Calculated properties

HSE gives Ti<sub>2</sub>Nb<sub>2</sub>Ru [R-3m, rhombohedral] (remark: doubtful: the cell and its end members may not have kept one structure) a formation energy referenced to the R-3m phases of Ti<sub>4</sub>Ru and Nb<sub>4</sub>Ru of 81.67 meV per atom.